DFT results

* bare Ir(111) slab, Cl atom (bonded to Al) of intact adsorbed AlMeCl2, 0.98 nm⁻² coverage: r²SCAN+rVV10 bonded Cl–Al distance 2.11 Å, vertical offset Δz from the highest non-H atom of the pre-adsorption surface 3.8 Å
* pristine NiAl (110) facet, Cl atom (bonded to Al and 2 Ni of the surface) of reacted GaCl3 (split into Cl2Ga (on Al and Ni) and Cl (on Al and Ni)), 1.08 nm⁻² coverage: r²SCAN+rVV10 (remark: other products may be lower) Cl(adsorbate)-Al(surface) bond distance 2.31 Å, minimum Cl–Ni bond distance to the substrate 2.45 Å, longest Cl–Ni bond length to the surface 2.47 Å, vertical offset Δz from the highest non-H atom of the pre-adsorption surface 1.7 Å
* bare Al(111) slab, Cl atom (bonded to Al of the surface) of reacted SiH2Cl2 (split into ClH2Si (on Al) and Cl (on Al)), 0.91 nm⁻² coverage: r²SCAN+rVV10 (remark: other products may be lower) Cl(adsorbate)-Al(surface) bond distance 2.22 Å, vertical offset Δz from the highest non-H atom of the pre-adsorption surface 2.6 Å
* pristine RuAl (110) facet, Cl atom (in AlCl2; bonded to Al, and to Ru of the surface) of reacted AlCl3 (split into AlCl2 (on Ru) and Cl (on Al and Ru)), 1.00 nm⁻² coverage: r²SCAN+rVV10 (remark: other products may be lower) bonded Cl–Al distance 2.23 Å, Cl(adsorbate)-Ru(surface) bond distance 2.51 Å, vertical offset Δz from the highest non-H atom of the pre-adsorption surface 2.6 Å
* bare α-Al₂O₃ (0001) substrate, Cl atom (bonded to Al of the surface) of reacted BCl3 (split into BCl2 (on Al and O) and Cl (on Al)), 0.73 nm⁻² coverage: r²SCAN+rVV10 (remark: other products may be lower) Cl(adsorbate)-Al(surface) bond distance 2.12 Å, vertical offset Δz from the highest non-H atom of the pre-adsorption surface 2.8 Å
* pristine surface of amorphous InGaZnO₄, Cl atom (bonded to Al, and to Zn of the surface) of intact adsorbed AlCl3, 0.86 nm⁻² coverage: r²SCAN+rVV10 (remark: one small patch, and a learned potential made the glass) bonded Cl–Al distance 2.43 Å, Cl(adsorbate)-Zn(surface) bond distance 2.24 Å, vertical offset Δz from the highest non-H atom of the pre-adsorption surface 0.6 Å
* pristine AlN (101̄0) facet, Cl atom (in AlCl2; bonded to Al, and to Al of the surface) of reacted AlCl3 (split into AlCl2 (on Al and N) and Cl (on Al)), 1.08 nm⁻² coverage: r²SCAN+rVV10 (remark: other products may be lower) bonded Cl–Al distance 2.24 Å, Cl(adsorbate)-Al(surface) bond distance 2.48 Å, vertical offset Δz from the highest non-H atom of the pre-adsorption surface 2.3 Å
* amorphous SiO2 with 4.1 OH per nm², Cl atom (in AlCl2; bonded to Al) of the adsorbed product of the step O-H* + AlCl3 → O-AlCl2* + HCl, coverage 0.69 per nm²: r²SCAN+rVV10 (remark: one small patch, and a learned potential made the glass; the surface is metastable, as it has a lower form; the product may have lower forms) bonded Cl–Al distance 2.09 Å, vertical offset Δz from the highest non-H atom of the pre-adsorption surface 2.2 Å